crystal & space group & case & method & remark & m_e* [mₑ] & measured \\
\hline
Hf2BiKO6 & Amm2 & pressure: 15 GPa & DFT-PBEsol & doubtful & 0.53 & - \\
HfGe2SiO8 & Pm & fixed HfSn2SiO8 cell & DFT-PBE & - & 0.24 & - \\
ordered Cd0.5Zn0.5Te & P-4m2 & +2.4% biaxial strain in (110), no Poisson relaxation & DFT-PBE & - & 0.06 & - \\
AlGa2B3N6 & Amm2 & - & optB88-vdW & - & 0.53 & - \\
CaGeCl4 & P4/nmm & - & optB88-vdW & doubtful & 0.65 & - \\
zinc-blende BP & F-43m & - & DFT-PBEsol & - & 0.31 & electron mass 0.67 m_e (zincblende, 300 K) \\
Pb2LaNbO6 & Pmm2 & - & vdW-DF-cx & - & 0.42 & - \\
hexagonal InGaO3 & P63/mmc & +3% uniaxial strain along [0001], other dimensions held & r²SCAN+rVV10 & - & 0.20 & - \\
Pb3SSeTe & P3m1 & - & DFT (LDA) & - & 0.13 & - \\
ordered Al0.75In0.25N & Cm & uniaxial [010] strain of -0.75% & DFT-r2SCAN & - & 0.26 & - \\
rutile tin(IV) oxide & P4_2/mnm & +1.6% biaxial strain in (001), no Poisson relaxation & PBE+D3(BJ) & - & 0.16 & unstrained SnO2 (P42/mnm): electron mass 0.3 m_e (density-of-states) \\
ordered Ta1.5Nb0.5O5 & Pmm2 & +1.5% biaxial strain in (001), no Poisson relaxation & DFT-PBE & - & 0.61 & - \\
TiZr2HfO8 & Cmm2 & - & DFT-r2SCAN & doubtful & 1.34 & - \\
GaLu3O6 & Cm & - & DFT-r2SCAN & - & 0.42 & - \\
Zn5MgO6 & P31m & -2.25% biaxial strain in (0001), no Poisson relaxation & DFT-PBE & - & 0.20 & - \\
SrLi4Se2I2 & P4/mmm & uniaxial [110] strain of -2% & DFT-PBEsol & - & 0.54 & - \\
FeBi2LaO6 & R3 & - & DFT-PBE & doubtful & 3.69 & - \\
monoclinic hafnium dioxide & P2_1/c & - & DFT-PBE & - & 1.29 & - \\
ordered Sn0.5Si0.5C & P3m1 & - & DFT-r2SCAN & - & 0.33 & - \\
AlGa2BN4 & Cm & pressure: 1.5 GPa & DFT-r2SCAN & - & 0.30 & - \\
Sn2Ge2SSe3 & Pm & - & r²SCAN+rVV10 & - & 0.32 & - \\
ordered AlSe0.75S0.25 & P3m1 & - & DFT (LDA) & - & 0.52 & - \\
ordered Na0.5Li0.5S & P3m1 & - & PBE+D3(BJ) & doubtful: the differences between the cells may be largely numerical noise or rounding & 0.52 & - \\
beta-Sn3N4 & P63/m & - & DFT (LDA) & - & 0.14 & - \\
AlBAsSb & R3m & - & DFT-PBEsol & - & 0.32 & - \\
SnSi5C6 & Pm & +1.5% biaxial strain in the (001) plane, other dimensions held & GFN1-xTB (tight binding) & - & 0.43 & - \\
SnSeS & Imma & - & DFT-PBEsol & doubtful: the gap is so narrow that the bands may be inverted & 0.36 & - \\
HgPNI2 & Amm2 & pressure: 1 GPa & GLLB-SC & doubtful: the k-points may have missed a band edge, or a crossing of bands & 0.78 & - \\
ordered Ga0.5Al0.5Sb & P3m1 & - & WC & - & 0.04 & - \\
BaZrO3 & I4/mcm & on the lattice of SrZrO3 & DFT-PBEsol & - & 0.51 & - \\
sulvanite-type copper tantalum selenide & P-43m & uniaxial [111] strain of +0.8% & optB88-vdW & - & 1.11 & - \\
YScNb2O8 & P2 & +1.5% biaxial strain in the (001) plane & DFT-PBEsol & - & 2.72 & - \\